Computed values

## Hf2N2IBr, sheet, two layers, turned 180°, I over N
AM05 results
remark: doubtful
ionization energy: 5.26 eV

## PtTe₂, 2D sheet
DFT (LDA) results
ionization energy: 4.95 eV

## WSeTe, 2D sheet
hybrid DFT (HSE06) results
remark: doubtful
ionization energy: 5.66 eV

## BiSbSTe2, sheet, two layers, parallel, Te over Sb
hybrid DFT (HSE06) results
remark: doubtful
ionization energy: 6.38 eV